Calculated properties

bare Ru(0001) surface, surface Ru atom (bonded to H and 9 Ru, and to C of the adsorbate; 0.1 Å above the adsorbate-free surface's top heavy atom) beside reacted Hf(MeCp)2Me(OMe) (split into C13H17HfO (on Ru) and CH3 (on Ru)), surface coverage 0.63 nm⁻²; RPBE ΔSCF on r²SCAN+rVV10 geometries (remark: its lab check passed, but had no case like this; other products may be lower); Ru 3d5/2 core-level binding energy (CLBE, Fermi-level reference, aligned to one measured peak) 279.68 eV; Ru 3d5/2 binding energy shift relative to the substrate peak -0.32 eV
bare RuAl(110), surface Ru atom (bonded to 6 Al and 4 Ru, and to C and Co of the adsorbate; 0.2 Å above the adsorbate-free surface's top heavy atom; one of 2 alike) beside reacted dicobalt hexacarbonyl tert-butylacetylene (split into C10H9Co2O4 (on Al and Ru), 2 × CO (on Ru) and H (on Ru)), coverage 1.00 per nm²; r²SCAN ΔSCF on r²SCAN+rVV10 geometries (remark: its lab check passed, but had no case like this; its calibration, in a metal, may not carry over; other products may be lower); Ru 3d5/2 core-level binding energy (CLBE, Fermi-level reference, aligned to one measured peak) 279.42 eV